Simulation summary

1. In2Ga6N7Sb in Pm: HSE06 hybrid DFT average DOS within approximately ±0.4 eV of the Fermi level 0.077 states/eV per atom
2. Hf₂Ti₂Al₃ in Cmmm: HSE06 hybrid DFT average DOS within approximately ±0.4 eV of the Fermi level 0.405 states/eV per atom
3. Pt₃CuNiAl₃ in I4mm: SOGGA11 average DOS within approximately ±0.4 eV of the Fermi level 0.457 states/eV per atom
4. Pt₂GeSi in Pmma, Ga-on-Ge substitution, 25% Ga substitution: DFT-LDA average DOS within approximately ±0.4 eV of the Fermi level 0.152 states/eV per atom
5. Hf3NbMo2N6 in R3: DFT (PBEsol) average DOS within approximately ±0.4 eV of the Fermi level 0.269 states/eV per atom
6. YbZn2As2 in P-3m1: HSE03 (remark: doubtful) average DOS within approximately ±0.4 eV of the Fermi level 0.015 states/eV per atom
7. Pd₂Ag₅ in C2/m, neutral Ag vacancy (site 3 of 3), simulation box of 28 atoms: DFT-LDA average DOS within approximately ±0.4 eV of the Fermi level 0.298 states/eV per atom
8. ScNbBi in Fmmm: DFT (PBEsol) average DOS within approximately ±0.4 eV of the Fermi level 0.751 states/eV per atom
9. Ta6CN2 in P-3m1, neutral C-on-N antisite, 36-atom cell: r2SCAN+SOC average DOS within approximately ±0.4 eV of the Fermi level 0.367 states/eV per atom
10. anti-CdI2-type Ti₂O in P-3m1, Au-on-Ti substitution, 12.5% Au substitution: HSE06 hybrid DFT average DOS within approximately ±0.4 eV of the Fermi level 0.360 states/eV per atom
11. TaRhCu2 in I-4m2: HSE03 average DOS within approximately ±0.4 eV of the Fermi level 0.481 states/eV per atom
12. Nb₂Rh₉Zn in P4/mmm, neutral Zn on the Nb site, simulation box of 48 atoms: N12 average DOS within approximately ±0.4 eV of the Fermi level 0.934 states/eV per atom
13. Sn₃Si₅C₃Ge₅ in Pm: PBEsol+D3 average DOS within approximately ±0.4 eV of the Fermi level 0.092 states/eV per atom
14. Hf₃Zr₂N₅ in Cm, neutral N vacancy (site 3 of 5), simulation box of 30 atoms: DFT (PBEsol) average DOS within approximately ±0.4 eV of the Fermi level 0.376 states/eV per atom
15. ZrTi2N4 in Cmcm: DFT (PBEsol) average DOS within approximately ±0.4 eV of the Fermi level 0.103 states/eV per atom
16. SrAl3Si in I4mm, neutral Si vacancy, 45-atom cell: MGGAC average DOS within approximately ±0.4 eV of the Fermi level 0.287 states/eV per atom
17. V₄GeSiN₂ in P-6m2, neutral vanadium vacancy (site 2 of 2), simulation box of 32 atoms: r2SCAN+SOC average DOS within approximately ±0.4 eV of the Fermi level 0.679 states/eV per atom
18. MgLaZn₂In in I-4m2, Pb-on-In substitution, 1 of 5 replaced: BEEF-vdW average DOS within approximately ±0.4 eV of the Fermi level 0.553 states/eV per atom
19. Ti₂TaAl₉ in C2/m: optB88-vdW average DOS within approximately ±0.4 eV of the Fermi level 0.356 states/eV per atom
20. Mo3Se3I in R-3, neutral I vacancy, 28-atom cell: DFT (PBEsol) average DOS within approximately ±0.4 eV of the Fermi level 0.588 states/eV per atom
21. Y₅Ga₃ in C2/m, neutral Y vacancy (site 3 of 4), simulation box of 32 atoms: r2SCAN meta-GGA average DOS within approximately ±0.4 eV of the Fermi level 0.858 states/eV per atom
22. NiAl₃ in Pmmm, Ga-on-Al substitution (next to 10 Al and 2 Ni), 1 of 24 replaced: r2SCAN meta-GGA average DOS within approximately ±0.4 eV of the Fermi level 0.355 states/eV per atom
23. Ti₂VMo₅N₄ in Pmm2: DFT-LDA average DOS within approximately ±0.4 eV of the Fermi level 0.567 states/eV per atom
24. γ′-Ni₃Al, Mg-on-Ni substitution, 1 of 24 replaced: DFT (PBEsol) average DOS within approximately ±0.4 eV of the Fermi level 0.957 states/eV per atom, degree of spin polarisation around E_F -15.36 %, net spin magnetisation per cell 3.145 Bohr magnetons, largest atomic spin magnetic moment 0.210 Bohr magnetons